DFT results

r2SCAN run on monoclinic HfO2 (space group P2_1/c), Hf(i), total magnetic moment 1 μB for q = +1 and 0 μB for q = 0, metastable configuration at q = +1 finished: configuration-coordinate difference ΔQ between the q = +1 and q = 0 equilibrium geometries = 2.88 amu^½ Å, maximum atomic displacement between charge states +1 and 0 = 0.17 Å